reaction Al(C2H5)3* → Al(C2H5)2* + C2H5* on Al/Ni-terminated NiAl(110) precovered with 6.4 Cl per nm², 0.94 nm² cell by harmonic transition-state theory on optB88-vdW//rev-vdW-DF2 (remark: the same calculation in rev-vdW-DF2 missed its lab check on clean surfaces' barriers; the layer rearranges into a higher form than its reference, and a lower one may exist; the search may have missed a lower arrangement of the layer; may be too fast, as any rise to the separated fragments isn't counted) => log10 of the reaction probability per collision from the gas (300 °C, if the layer doesn't block it) -1.2